Relaxed structures from a DFT study of SiH3N(CH3)2 adsorbed on Si-terminated tetragonal MoSi2(112) precovered with 5.6 I per nm²

They can include metastable forms and reference structures, such as a clean host or a free molecule. Learned potentials proposed many of the starting structures, and made any amorphous part.

A slab (I7Mo24Si60), relaxed in rev-vdW-DF2 with the first 48 atoms held:
91
Lattice="12.8556 0 0 -3.222 9.6417 0 0 0 25" pbc="T T F"
Si 3.178 3.18 6
Si 9.606 3.18 6
Si -0.039 6.394 6
Si 6.389 6.394 6
Si 3.172 9.608 6
Si 9.6 9.608 6
Si 5.609 2.397 6.673
Si 12.036 2.397 6.673
Si 2.392 5.611 6.673
Si 8.82 5.611 6.673
Si -0.825 8.825 6.673
Si 5.603 8.825 6.673
Mo 1.581 1.583 7.321
Mo 8.009 1.583 7.321
Mo 4.793 4.797 7.321
Mo 11.22 4.797 7.321
Mo 1.576 8.011 7.321
Mo 8.004 8.011 7.321
Si 3.982 0.769 7.968
Si 10.41 0.769 7.968
Si 0.765 3.983 7.968
Si 7.193 3.983 7.968
Si 3.977 7.197 7.968
Si 10.404 7.197 7.968
Si 3.196 3.199 8.641
Si 9.624 3.199 8.641
Si -0.02 6.413 8.641
Si 6.407 6.413 8.641
Si 3.191 9.627 8.641
Si 9.619 9.627 8.641
Mo 5.597 2.385 9.289
Mo 12.024 2.385 9.289
Mo 2.38 5.599 9.289
Mo 8.808 5.599 9.289
Mo -0.836 8.813 9.289
Mo 5.591 8.813 9.289
Si 1.57 1.571 9.937
Si 7.997 1.571 9.937
Si 4.781 4.785 9.937
Si 11.209 4.785 9.937
Si 1.564 7.999 9.937
Si 7.992 7.999 9.937
Si 4 0.787 10.609
Si 10.428 0.787 10.609
Si 0.784 4.001 10.609
Si 7.212 4.001 10.609
Si 3.995 7.215 10.609
Si 10.423 7.215 10.609
Mo -0.02 6.415 11.239
Mo 6.4 6.406 11.233
Mo 3.19 9.62 11.242
Mo 3.207 3.197 11.261
Mo 9.626 3.177 11.251
Mo 9.6 9.627 11.263
Si 5.623 2.401 11.881
Si 12.031 2.398 11.868
Si 2.4 5.606 11.866
Si 8.788 5.62 11.891
Si -0.801 8.83 11.859
Si 5.546 8.872 11.858
Si 4.828 4.816 12.648
Si 8.111 7.963 12.634
Si 11.235 4.79 12.739
Si 1.573 7.997 12.748
Si 1.604 1.578 12.781
Si 7.994 1.563 12.769
Mo 4.02 0.79 13.123
Mo 0.798 4.013 13.108
Mo -2.387 7.224 13.127
Mo 10.468 0.828 13.244
Mo 7.24 4.004 13.165
Mo 3.989 7.195 13.152
Si 9.645 3.152 13.806
Si -0.033 6.368 13.833
Si 3.213 3.18 13.857
Si 3.171 9.508 13.873
Si 9.659 9.559 13.85
Si 6.179 8.161 14.044
Si 5.832 2.231 14.477
Si -0.495 2.321 14.457
Si 9.175 5.449 14.473
Si 2.37 5.657 14.477
Si 6.108 5.86 14.491
Si -0.698 8.831 14.468
I 9.735 0.138 15.991
I -0.348 2.417 16.943
I 9.56 5.402 16.934
I 1.883 5.845 16.928
I 5.978 1.901 16.963
I 5.674 5.855 16.951
I -0.769 8.951 16.953

A slab (I7Mo24Si60), relaxed in rev-vdW-DF2 with the first 48 atoms held:
91
Lattice="12.8556 0 0 -3.222 9.6417 0 0 0 25" pbc="T T F"
Si 3.178 3.18 6
Si 9.606 3.18 6
Si -0.039 6.394 6
Si 6.389 6.394 6
Si 3.172 9.608 6
Si 9.6 9.608 6
Si 5.609 2.397 6.673
Si 12.036 2.397 6.673
Si 2.392 5.611 6.673
Si 8.82 5.611 6.673
Si -0.825 8.825 6.673
Si 5.603 8.825 6.673
Mo 1.581 1.583 7.321
Mo 8.009 1.583 7.321
Mo 4.793 4.797 7.321
Mo 11.22 4.797 7.321
Mo 1.576 8.011 7.321
Mo 8.004 8.011 7.321
Si 3.982 0.769 7.968
Si 10.41 0.769 7.968
Si 0.765 3.983 7.968
Si 7.193 3.983 7.968
Si 3.977 7.197 7.968
Si 10.404 7.197 7.968
Si 3.196 3.199 8.641
Si 9.624 3.199 8.641
Si -0.02 6.413 8.641
Si 6.407 6.413 8.641
Si 3.191 9.627 8.641
Si 9.619 9.627 8.641
Mo 5.597 2.385 9.289
Mo 12.024 2.385 9.289
Mo 2.38 5.599 9.289
Mo 8.808 5.599 9.289
Mo -0.836 8.813 9.289
Mo 5.591 8.813 9.289
Si 1.57 1.571 9.937
Si 7.997 1.571 9.937
Si 4.781 4.785 9.937
Si 11.209 4.785 9.937
Si 1.564 7.999 9.937
Si 7.992 7.999 9.937
Si 4 0.787 10.609
Si 10.428 0.787 10.609
Si 0.784 4.001 10.609
Si 7.212 4.001 10.609
Si 3.995 7.215 10.609
Si 10.423 7.215 10.609
Mo 9.625 9.624 11.242
Mo 3.18 3.211 11.292
Mo 9.629 3.197 11.251
Mo -0.017 6.386 11.257
Mo 6.387 6.409 11.27
Mo 3.202 9.604 11.262
Si 2.345 5.663 11.838
Si 5.618 2.4 11.871
Si 12.028 2.41 11.864
Si 8.837 5.607 11.859
Si -0.798 8.814 11.854
Si 5.604 8.829 11.859
Si 1.564 1.565 12.654
Si 8.042 1.575 12.748
Si 4.885 4.761 12.669
Si 11.214 4.778 12.719
Si 8.016 8 12.715
Si 1.596 7.991 12.809
Mo 4.025 0.776 13.121
Mo 10.46 0.784 13.106
Mo 7.248 4.004 13.135
Mo 10.428 7.221 13.106
Mo 0.788 3.967 13.267
Mo 4.051 7.266 13.259
Si -0.113 6.539 13.841
Si 9.64 9.521 13.824
Si 3.208 9.607 13.832
Si 3.153 2.901 13.947
Si 9.652 3.139 13.856
Si 6.484 6.349 13.86
Si 2.932 5.159 14.139
Si 5.957 8.748 14.447
Si -0.618 2.131 14.466
Si 5.904 2.271 14.48
Si 9.003 5.55 14.464
Si -0.766 8.892 14.471
I 0.088 5.046 15.916
I 3.551 6.603 16.117
I 5.961 9.062 16.941
I -0.483 1.74 16.967
I 5.752 2.377 16.976
I 8.928 5.614 16.97
I -0.553 8.82 16.962

A slab (I7Mo24Si60), relaxed in rev-vdW-DF2 with the first 48 atoms held:
91
Lattice="12.8556 0 0 -3.222 9.6417 0 0 0 25" pbc="T T F"
Si 3.178 3.18 6
Si 9.606 3.18 6
Si -0.039 6.394 6
Si 6.389 6.394 6
Si 3.172 9.608 6
Si 9.6 9.608 6
Si 5.609 2.397 6.673
Si 12.036 2.397 6.673
Si 2.392 5.611 6.673
Si 8.82 5.611 6.673
Si -0.825 8.825 6.673
Si 5.603 8.825 6.673
Mo 1.581 1.583 7.321
Mo 8.009 1.583 7.321
Mo 4.793 4.797 7.321
Mo 11.22 4.797 7.321
Mo 1.576 8.011 7.321
Mo 8.004 8.011 7.321
Si 3.982 0.769 7.968
Si 10.41 0.769 7.968
Si 0.765 3.983 7.968
Si 7.193 3.983 7.968
Si 3.977 7.197 7.968
Si 10.404 7.197 7.968
Si 3.196 3.199 8.641
Si 9.624 3.199 8.641
Si -0.02 6.413 8.641
Si 6.407 6.413 8.641
Si 3.191 9.627 8.641
Si 9.619 9.627 8.641
Mo 5.597 2.385 9.289
Mo 12.024 2.385 9.289
Mo 2.38 5.599 9.289
Mo 8.808 5.599 9.289
Mo -0.836 8.813 9.289
Mo 5.591 8.813 9.289
Si 1.57 1.571 9.937
Si 7.997 1.571 9.937
Si 4.781 4.785 9.937
Si 11.209 4.785 9.937
Si 1.564 7.999 9.937
Si 7.992 7.999 9.937
Si 4 0.787 10.609
Si 10.428 0.787 10.609
Si 0.784 4.001 10.609
Si 7.212 4.001 10.609
Si 3.995 7.215 10.609
Si 10.423 7.215 10.609
Mo 6.4 6.404 11.229
Mo 3.19 9.613 11.239
Mo 3.202 3.196 11.259
Mo 9.627 3.188 11.267
Mo -0.043 6.422 11.264
Mo 9.611 9.606 11.282
Si 8.771 5.633 11.846
Si 5.621 2.392 11.865
Si 12.035 2.401 11.873
Si 2.406 5.604 11.864
Si -0.811 8.832 11.86
Si 5.549 8.867 11.853
Si 4.818 4.806 12.634
Si 8.118 7.965 12.646
Si 11.25 4.787 12.733
Si 1.597 8.003 12.723
Si 7.984 1.545 12.773
Si 1.631 1.59 12.77
Mo 4.038 0.795 13.11
Mo 0.804 4.016 13.114
Mo 7.217 3.994 13.146
Mo 10.472 0.814 13.232
Mo 3.993 7.189 13.153
Mo -2.384 7.24 13.274
Si 9.667 3.081 13.823
Si 0.028 6.36 13.844
Si -3.175 9.611 13.844
Si 3.23 3.172 13.863
Si 3.191 9.504 13.882
Si 6.18 8.146 14.038
Si 9.053 5.294 14.251
Si 5.847 2.215 14.467
Si -0.456 2.307 14.462
Si 2.441 5.612 14.484
Si 6.092 5.849 14.482
Si -0.492 8.777 14.453
I 9.774 0.096 15.995
I 9.868 6.638 16.182
I -0.522 9.137 16.938
I 6.074 1.886 16.954
I -0.508 2.568 16.954
I 2.069 5.783 16.957
I 5.946 5.803 16.992

A slab (I7Mo24Si60), relaxed in rev-vdW-DF2 with the first 48 atoms held:
91
Lattice="12.8556 0 0 -3.222 9.6417 0 0 0 25" pbc="T T F"
Si 3.178 3.18 6
Si 9.606 3.18 6
Si -0.039 6.394 6
Si 6.389 6.394 6
Si 3.172 9.608 6
Si 9.6 9.608 6
Si 5.609 2.397 6.673
Si 12.036 2.397 6.673
Si 2.392 5.611 6.673
Si 8.82 5.611 6.673
Si -0.825 8.825 6.673
Si 5.603 8.825 6.673
Mo 1.581 1.583 7.321
Mo 8.009 1.583 7.321
Mo 4.793 4.797 7.321
Mo 11.22 4.797 7.321
Mo 1.576 8.011 7.321
Mo 8.004 8.011 7.321
Si 3.982 0.769 7.968
Si 10.41 0.769 7.968
Si 0.765 3.983 7.968
Si 7.193 3.983 7.968
Si 3.977 7.197 7.968
Si 10.404 7.197 7.968
Si 3.196 3.199 8.641
Si 9.624 3.199 8.641
Si -0.02 6.413 8.641
Si 6.407 6.413 8.641
Si 3.191 9.627 8.641
Si 9.619 9.627 8.641
Mo 5.597 2.385 9.289
Mo 12.024 2.385 9.289
Mo 2.38 5.599 9.289
Mo 8.808 5.599 9.289
Mo -0.836 8.813 9.289
Mo 5.591 8.813 9.289
Si 1.57 1.571 9.937
Si 7.997 1.571 9.937
Si 4.781 4.785 9.937
Si 11.209 4.785 9.937
Si 1.564 7.999 9.937
Si 7.992 7.999 9.937
Si 4 0.787 10.609
Si 10.428 0.787 10.609
Si 0.784 4.001 10.609
Si 7.212 4.001 10.609
Si 3.995 7.215 10.609
Si 10.423 7.215 10.609
Mo 3.187 9.619 11.242
Mo 3.198 3.2 11.264
Mo 9.627 3.204 11.253
Mo -0.015 6.402 11.293
Mo 6.401 6.403 11.256
Mo 9.617 9.63 11.251
Si 5.615 2.394 11.873
Si 12.039 2.412 11.869
Si 8.825 5.608 11.863
Si -0.818 8.844 11.866
Si 5.602 8.837 11.857
Si 2.382 5.601 11.983
Si 4.857 4.77 12.591
Si 1.569 1.592 12.697
Si 8.007 1.562 12.749
Si 1.625 8.042 12.722
Si 7.977 8.004 12.733
Si 11.208 4.798 12.765
Mo 4.014 0.822 13.137
Mo 10.433 0.792 13.12
Mo 7.239 3.998 13.139
Mo 4.058 7.227 13.144
Mo 10.382 7.241 13.112
Mo 0.771 3.941 13.18
Si 9.61 3.148 13.841
Si -0.187 6.72 13.804
Si 3.215 9.534 13.849
Si 9.565 9.584 13.831
Si 3.175 3.145 13.863
Si 6.421 6.342 13.852
Si 5.911 2.214 14.482
Si -0.766 2.319 14.477
Si 8.919 5.617 14.471
Si 5.831 8.748 14.462
Si -0.949 9.101 14.495
Si 3.547 5.389 14.715
I 0.67 5.35 15.739
I 6.197 1.775 16.94
I 6.053 8.71 16.939
I 12.041 2.163 16.986
I 9.019 5.528 16.964
I -0.847 8.993 16.99
I 4.263 5.126 17.093

A slab (C2H9I7Mo24NSi61), relaxed in rev-vdW-DF2 with the first 48 atoms held:
104
Lattice="12.8556 0 0 -3.222 9.6417 0 0 0 30" pbc="T T F"
Si 3.178 3.18 6
Si 9.606 3.18 6
Si -0.039 6.394 6
Si 6.389 6.394 6
Si 3.172 9.608 6
Si 9.6 9.608 6
Si 5.609 2.397 6.673
Si 12.036 2.397 6.673
Si 2.392 5.611 6.673
Si 8.82 5.611 6.673
Si -0.825 8.825 6.673
Si 5.603 8.825 6.673
Mo 1.581 1.583 7.321
Mo 8.009 1.583 7.321
Mo 4.793 4.797 7.321
Mo 11.22 4.797 7.321
Mo 1.576 8.011 7.321
Mo 8.004 8.011 7.321
Si 3.982 0.769 7.968
Si 10.41 0.769 7.968
Si 0.765 3.983 7.968
Si 7.193 3.983 7.968
Si 3.977 7.197 7.968
Si 10.404 7.197 7.968
Si 3.196 3.199 8.641
Si 9.624 3.199 8.641
Si -0.02 6.413 8.641
Si 6.407 6.413 8.641
Si 3.191 9.627 8.641
Si 9.619 9.627 8.641
Mo 5.597 2.385 9.289
Mo 12.024 2.385 9.289
Mo 2.38 5.599 9.289
Mo 8.808 5.599 9.289
Mo -0.836 8.813 9.289
Mo 5.591 8.813 9.289
Si 1.57 1.571 9.937
Si 7.997 1.571 9.937
Si 4.781 4.785 9.937
Si 11.209 4.785 9.937
Si 1.564 7.999 9.937
Si 7.992 7.999 9.937
Si 4 0.787 10.609
Si 10.428 0.787 10.609
Si 0.784 4.001 10.609
Si 7.212 4.001 10.609
Si 3.995 7.215 10.609
Si 10.423 7.215 10.609
Mo 3.204 3.194 11.241
Mo 9.609 3.203 11.257
Mo -0.039 6.399 11.255
Mo 6.411 6.394 11.283
Mo 3.2 9.632 11.257
Mo 9.617 9.604 11.278
Si 2.411 5.605 11.849
Si 5.607 2.397 11.868
Si 12.005 2.394 11.891
Si 8.751 5.662 11.869
Si -0.833 8.813 11.871
Si 5.625 8.835 11.88
Si 8.04 1.615 12.593
Si -1.479 4.738 12.581
Si 1.614 1.569 12.702
Si 4.8 4.783 12.708
Si 1.585 7.989 12.714
Si 8.038 8.022 12.773
Mo 4.014 0.774 13.105
Mo 0.852 3.995 13.138
Mo 3.978 7.226 13.093
Mo 10.438 0.799 13.192
Mo -2.369 7.247 13.244
Mo 7.208 3.926 13.273
Si 3.239 3.132 13.808
Si 0.059 6.302 13.834
Si 6.28 6.656 13.831
Si -3.197 9.563 13.837
Si 3.188 9.568 13.825
Si 9.511 4.894 13.983
Si 2.651 5.511 14.449
Si -0.39 2.205 14.456
Si 5.648 2.216 14.483
Si 9.306 2.635 14.501
Si -0.343 8.624 14.454
Si 5.508 8.953 14.526
I 6.588 5.145 15.813
I 9.971 6.499 15.994
H 1.784 1.11 16.132
H 1.939 2.902 16.182
H 10.906 0.266 16.365
N -0.052 2.183 16.414
H 0.113 4.298 16.427
C 1.429 2.03 16.608
H 11.355 3.683 16.906
I 5.201 2.042 16.979
I 8.941 2.623 17.043
C -0.424 3.521 16.986
I 2.774 5.505 16.98
I 0.057 8.351 16.962
I 5.268 8.499 17.022
Si 11.995 0.735 17.236
H -2.991 9.37 17.324
H 1.657 1.994 17.685
H -0.12 3.562 18.043
H 11.59 1.186 18.594

A slab (C2H9I7Mo24NSi61), relaxed in rev-vdW-DF2 with the first 48 atoms held:
104
Lattice="12.8556 0 0 -3.222 9.6417 0 0 0 30" pbc="T T F"
Si 3.178 3.18 6
Si 9.606 3.18 6
Si -0.039 6.394 6
Si 6.389 6.394 6
Si 3.172 9.608 6
Si 9.6 9.608 6
Si 5.609 2.397 6.673
Si 12.036 2.397 6.673
Si 2.392 5.611 6.673
Si 8.82 5.611 6.673
Si -0.825 8.825 6.673
Si 5.603 8.825 6.673
Mo 1.581 1.583 7.321
Mo 8.009 1.583 7.321
Mo 4.793 4.797 7.321
Mo 11.22 4.797 7.321
Mo 1.576 8.011 7.321
Mo 8.004 8.011 7.321
Si 3.982 0.769 7.968
Si 10.41 0.769 7.968
Si 0.765 3.983 7.968
Si 7.193 3.983 7.968
Si 3.977 7.197 7.968
Si 10.404 7.197 7.968
Si 3.196 3.199 8.641
Si 9.624 3.199 8.641
Si -0.02 6.413 8.641
Si 6.407 6.413 8.641
Si 3.191 9.627 8.641
Si 9.619 9.627 8.641
Mo 5.597 2.385 9.289
Mo 12.024 2.385 9.289
Mo 2.38 5.599 9.289
Mo 8.808 5.599 9.289
Mo -0.836 8.813 9.289
Mo 5.591 8.813 9.289
Si 1.57 1.571 9.937
Si 7.997 1.571 9.937
Si 4.781 4.785 9.937
Si 11.209 4.785 9.937
Si 1.564 7.999 9.937
Si 7.992 7.999 9.937
Si 4 0.787 10.609
Si 10.428 0.787 10.609
Si 0.784 4.001 10.609
Si 7.212 4.001 10.609
Si 3.995 7.215 10.609
Si 10.423 7.215 10.609
Mo 3.179 3.2 11.229
Mo -0.027 6.403 11.245
Mo 9.613 3.202 11.297
Mo 6.383 6.4 11.251
Mo 3.223 9.619 11.337
Mo 9.618 9.61 11.254
Si 12.023 2.405 11.845
Si 2.406 5.611 11.802
Si 5.615 2.384 11.88
Si -0.827 8.827 11.86
Si 5.603 8.828 11.924
Si 8.811 5.598 12.042
Si 1.585 1.564 12.681
Si 8.084 1.605 12.66
Si 11.205 4.811 12.69
Si 1.548 7.971 12.679
Si 8.051 7.978 12.681
Si 4.738 4.769 12.76
Mo 4.008 0.809 13.124
Mo 10.491 0.771 13.143
Mo 0.771 3.997 13.119
Mo 7.149 3.989 13.191
Mo -2.351 7.284 13.188
Mo 3.982 7.206 13.258
Si 3.094 3.159 13.797
Si 6.423 6.303 13.793
Si -0.033 6.383 13.804
Si -3.2 9.599 13.823
Si 9.727 3.065 13.896
Si 3.001 9.492 13.922
Si 2.287 5.581 14.249
Si -0.526 2.253 14.407
Si 5.365 2.677 14.493
Si 6.2 8.547 14.523
Si -0.545 8.789 14.455
Si 8.311 4.463 15.267
I 9.829 6.454 15.755
I 7.274 0.672 16.12
I 3.357 6.62 16.225
H 1.552 1.398 16.259
N -0.38 2.314 16.359
H 1.553 3.184 16.379
H -0.447 4.439 16.389
H 9.142 9.403 16.427
H 10.191 1.166 16.538
C 1.064 2.263 16.724
H 10.841 3.629 16.712
I 4.542 2.982 16.93
C -0.935 3.589 16.89
Si 11.548 0.845 17.029
I -0.301 8.531 17.004
I 6.601 7.832 17.135
I 8.176 3.884 17.724
H 1.168 2.19 17.819
H -0.746 3.648 17.974
H 11.714 0.948 18.507

A slab (C2H9I7Mo24NSi61), relaxed in rev-vdW-DF2 with the first 48 atoms held:
104
Lattice="12.8556 0 0 -3.222 9.6417 0 0 0 30" pbc="T T F"
Si 3.178 3.18 6
Si 9.606 3.18 6
Si -0.039 6.394 6
Si 6.389 6.394 6
Si 3.172 9.608 6
Si 9.6 9.608 6
Si 5.609 2.397 6.673
Si 12.036 2.397 6.673
Si 2.392 5.611 6.673
Si 8.82 5.611 6.673
Si -0.825 8.825 6.673
Si 5.603 8.825 6.673
Mo 1.581 1.583 7.321
Mo 8.009 1.583 7.321
Mo 4.793 4.797 7.321
Mo 11.22 4.797 7.321
Mo 1.576 8.011 7.321
Mo 8.004 8.011 7.321
Si 3.982 0.769 7.968
Si 10.41 0.769 7.968
Si 0.765 3.983 7.968
Si 7.193 3.983 7.968
Si 3.977 7.197 7.968
Si 10.404 7.197 7.968
Si 3.196 3.199 8.641
Si 9.624 3.199 8.641
Si -0.02 6.413 8.641
Si 6.407 6.413 8.641
Si 3.191 9.627 8.641
Si 9.619 9.627 8.641
Mo 5.597 2.385 9.289
Mo 12.024 2.385 9.289
Mo 2.38 5.599 9.289
Mo 8.808 5.599 9.289
Mo -0.836 8.813 9.289
Mo 5.591 8.813 9.289
Si 1.57 1.571 9.937
Si 7.997 1.571 9.937
Si 4.781 4.785 9.937
Si 11.209 4.785 9.937
Si 1.564 7.999 9.937
Si 7.992 7.999 9.937
Si 4 0.787 10.609
Si 10.428 0.787 10.609
Si 0.784 4.001 10.609
Si 7.212 4.001 10.609
Si 3.995 7.215 10.609
Si 10.423 7.215 10.609
Mo 3.181 3.191 11.23
Mo -0.035 6.409 11.249
Mo 6.403 6.387 11.222
Mo 9.614 3.2 11.299
Mo 3.21 9.636 11.308
Mo 9.622 9.623 11.258
Si 5.611 2.381 11.88
Si 12.029 2.417 11.853
Si 2.408 5.599 11.856
Si -0.828 8.827 11.866
Si 5.606 8.829 11.891
Si 8.811 5.602 12.032
Si 1.55 7.977 12.622
Si 1.595 1.586 12.699
Si 8.066 1.592 12.653
Si 11.213 4.824 12.708
Si 8.02 7.976 12.716
Si 4.734 4.767 12.761
Mo 4.02 0.804 13.132
Mo 0.787 4.019 13.134
Mo 4 7.212 13.12
Mo 10.462 0.769 13.154
Mo 7.154 3.979 13.183
Mo -2.364 7.291 13.192
Si 3.082 3.196 13.836
Si 6.39 6.295 13.77
Si -0.031 6.392 13.816
Si 9.633 9.625 13.818
Si 9.692 3.083 13.888
Si 2.992 9.386 13.949
Si -0.615 2.327 14.413
Si 5.444 2.577 14.504
Si 2.302 5.844 14.459
Si 6.007 8.521 14.484
Si -0.657 8.885 14.467
Si 8.248 4.511 15.26
I 9.737 6.514 15.766
I 7.006 0.69 16.228
H 1.426 1.517 16.251
N -0.53 2.371 16.373
H 1.372 3.301 16.417
H -0.633 4.494 16.369
H 8.926 9.404 16.523
H 10.027 1.165 16.581
C 0.919 2.354 16.738
H 10.674 3.663 16.74
I 4.419 3.273 16.78
C -1.1 3.647 16.894
I 2.154 6.162 16.968
I 6.215 7.725 16.997
I -0.604 8.786 17.023
Si 11.405 0.922 17.063
I 8.041 3.926 17.706
H 1.025 2.256 17.831
H -0.882 3.732 17.971
H 11.55 1.055 18.542

A slab (C2H9I7Mo24NSi61), relaxed in rev-vdW-DF2 with the first 48 atoms held:
104
Lattice="12.8556 0 0 -3.222 9.6417 0 0 0 30" pbc="T T F"
Si 3.178 3.18 6
Si 9.606 3.18 6
Si -0.039 6.394 6
Si 6.389 6.394 6
Si 3.172 9.608 6
Si 9.6 9.608 6
Si 5.609 2.397 6.673
Si 12.036 2.397 6.673
Si 2.392 5.611 6.673
Si 8.82 5.611 6.673
Si -0.825 8.825 6.673
Si 5.603 8.825 6.673
Mo 1.581 1.583 7.321
Mo 8.009 1.583 7.321
Mo 4.793 4.797 7.321
Mo 11.22 4.797 7.321
Mo 1.576 8.011 7.321
Mo 8.004 8.011 7.321
Si 3.982 0.769 7.968
Si 10.41 0.769 7.968
Si 0.765 3.983 7.968
Si 7.193 3.983 7.968
Si 3.977 7.197 7.968
Si 10.404 7.197 7.968
Si 3.196 3.199 8.641
Si 9.624 3.199 8.641
Si -0.02 6.413 8.641
Si 6.407 6.413 8.641
Si 3.191 9.627 8.641
Si 9.619 9.627 8.641
Mo 5.597 2.385 9.289
Mo 12.024 2.385 9.289
Mo 2.38 5.599 9.289
Mo 8.808 5.599 9.289
Mo -0.836 8.813 9.289
Mo 5.591 8.813 9.289
Si 1.57 1.571 9.937
Si 7.997 1.571 9.937
Si 4.781 4.785 9.937
Si 11.209 4.785 9.937
Si 1.564 7.999 9.937
Si 7.992 7.999 9.937
Si 4 0.787 10.609
Si 10.428 0.787 10.609
Si 0.784 4.001 10.609
Si 7.212 4.001 10.609
Si 3.995 7.215 10.609
Si 10.423 7.215 10.609
Mo 3.194 3.192 11.24
Mo 3.183 9.62 11.234
Mo 9.62 9.629 11.24
Mo 9.606 3.198 11.264
Mo -0.01 6.41 11.261
Mo 6.41 6.391 11.251
Si -0.797 2.402 11.858
Si 5.55 2.446 11.858
Si 2.409 5.612 11.88
Si 8.815 5.611 11.869
Si -0.816 8.82 11.866
Si 5.572 8.834 11.891
Si 8.116 1.536 12.634
Si 1.61 8.03 12.645
Si 1.58 1.57 12.745
Si 8.019 8.003 12.737
Si 4.772 4.777 12.78
Si 11.245 4.792 12.781
Mo 10.474 0.796 13.13
Mo 0.804 4.004 13.123
Mo 10.438 7.226 13.109
Mo 3.994 0.768 13.154
Mo 7.252 4.041 13.244
Mo 4.022 7.22 13.163
Si 6.427 6.365 13.806
Si 9.607 9.581 13.833
Si 3.174 3.087 13.873
Si 9.667 3.13 13.851
Si -0.003 6.399 13.856
Si 6.184 1.736 14.044
Si -0.683 2.396 14.466
Si 2.575 5.477 14.473
Si 9.149 5.531 14.458
Si 5.96 8.662 14.475
Si -0.847 8.873 14.477
Si 2.889 9.078 14.486
I 6.531 3.349 15.994
I 2.844 5.097 16.94
I 9.289 5.613 16.95
I 6.34 8.596 16.942
I -1.341 9.017 16.938
I -0.736 2.522 16.959
I 2.456 9.047 16.955
H 3.096 2.056 18.52
H 4.842 2.361 18.66
H 5.965 4.67 19.062
C 3.891 2.386 19.211
H 1.52 3.508 19.714
N 3.614 3.733 19.695
H 3.953 1.647 20.036
Si 4.935 4.773 20.137
H 4.399 6.159 20.252
C 2.334 3.842 20.381
H 2.137 4.887 20.661
H 2.294 3.222 21.299
H 5.586 4.408 21.441

A slab (C2H9I7Mo24NSi61), relaxed in rev-vdW-DF2 with the first 48 atoms held:
104
Lattice="12.8556 0 0 -3.222 9.6417 0 0 0 30" pbc="T T F"
Si 3.178 3.18 6
Si 9.606 3.18 6
Si -0.039 6.394 6
Si 6.389 6.394 6
Si 3.172 9.608 6
Si 9.6 9.608 6
Si 5.609 2.397 6.672
Si 12.036 2.397 6.672
Si 2.392 5.611 6.672
Si 8.82 5.611 6.672
Si -0.825 8.824 6.672
Si 5.603 8.824 6.672
Mo 1.581 1.583 7.32
Mo 8.009 1.583 7.32
Mo 4.793 4.797 7.32
Mo 11.22 4.797 7.32
Mo 1.576 8.01 7.32
Mo 8.004 8.01 7.32
Si 3.982 0.769 7.968
Si 10.41 0.769 7.968
Si 0.765 3.983 7.968
Si 7.193 3.983 7.968
Si 3.977 7.197 7.968
Si 10.404 7.197 7.968
Si 3.196 3.199 8.641
Si 9.624 3.199 8.641
Si -0.02 6.413 8.641
Si 6.407 6.413 8.641
Si 3.191 9.627 8.641
Si 9.619 9.627 8.641
Mo 5.597 2.385 9.289
Mo 12.024 2.385 9.289
Mo 2.38 5.599 9.289
Mo 8.808 5.599 9.289
Mo -0.836 8.813 9.289
Mo 5.591 8.813 9.289
Si 1.57 1.571 9.937
Si 7.997 1.571 9.937
Si 4.781 4.785 9.937
Si 11.209 4.785 9.937
Si 1.564 7.999 9.937
Si 7.992 7.999 9.937
Si 4 0.787 10.609
Si 10.428 0.787 10.609
Si 0.784 4.001 10.609
Si 7.212 4.001 10.609
Si 3.995 7.215 10.609
Si 10.423 7.215 10.609
Mo 3.186 9.62 11.242
Mo 3.197 3.199 11.262
Mo 9.627 3.204 11.253
Mo -0.015 6.402 11.293
Mo 6.401 6.403 11.256
Mo 9.617 9.631 11.252
Si 5.615 2.394 11.873
Si 12.039 2.412 11.869
Si 8.825 5.609 11.863
Si -0.817 8.843 11.867
Si 5.602 8.838 11.857
Si 2.382 5.6 11.985
Si 4.857 4.769 12.585
Si 1.571 1.592 12.694
Si 8.006 1.562 12.749
Si 1.626 8.041 12.724
Si 7.978 8.005 12.732
Si 11.208 4.798 12.763
Mo 4.014 0.823 13.139
Mo 10.433 0.792 13.121
Mo 7.239 3.998 13.139
Mo 4.059 7.229 13.141
Mo 10.383 7.24 13.113
Mo 0.77 3.94 13.18
Si 9.611 3.147 13.841
Si -0.186 6.714 13.803
Si 9.567 9.583 13.832
Si 3.174 3.149 13.862
Si 6.422 6.341 13.852
Si 3.216 9.532 13.85
Si 5.912 2.211 14.482
Si -0.764 2.315 14.476
Si 8.927 5.609 14.472
Si 5.839 8.742 14.463
Si -0.944 9.095 14.495
Si 3.585 5.39 14.715
I 0.666 5.343 15.737
I 6.228 1.783 16.943
I 6.044 8.675 16.944
I 12.022 2.155 16.99
I 9.014 5.513 16.967
I -0.859 8.944 16.996
I 4.222 5.088 17.103
H 2.335 2.596 18.292
H 1.432 4.76 19.019
H 3.666 1.855 19.209
C 2.749 2.452 19.307
H 2.007 1.865 19.887
N 3.037 3.738 19.921
C 1.87 4.596 20.022
H 5.538 3.199 20.4
H 2.143 5.577 20.437
H 1.077 4.156 20.66
Si 4.378 3.92 21.002
H 4.652 5.38 21.133
H 4.154 3.367 22.38
